{"compound": "C2Hf4Si", "space_group": "No. 63", "method": "r²SCAN", "min. plasma freq. over all directions [eV]": 2.84, "largest principal plasma frequency [eV]": 4.26, "plasma energy along the a direction [eV]": 4.26, "plasma energy along the b direction [eV]": 3.23, "unscreened plasma frequency along c [eV]": 2.84, "√⟨v_F²⟩ [10⁵ m/s]": 4.70}
{"compound": "CaO6V3", "space_group": "No. 137", "method": "r²SCAN", "min. plasma freq. over all directions [eV]": 0.66, "largest principal plasma frequency [eV]": 1.59, "plasma energy along the a direction [eV]": 1.59, "plasma energy along the b direction [eV]": 1.59, "unscreened plasma frequency along c [eV]": 0.66, "√⟨v_F²⟩ [10⁵ m/s]": 1.47}
{"compound": "Mn6Sn6Y", "space_group": "No. 191", "method": "r²SCAN", "min. plasma freq. over all directions [eV]": 3.25, "largest principal plasma frequency [eV]": 3.92, "plasma energy along the a direction [eV]": 3.92, "plasma energy along the b direction [eV]": 3.92, "unscreened plasma frequency along c [eV]": 3.25, "√⟨v_F²⟩ [10⁵ m/s]": 4.28}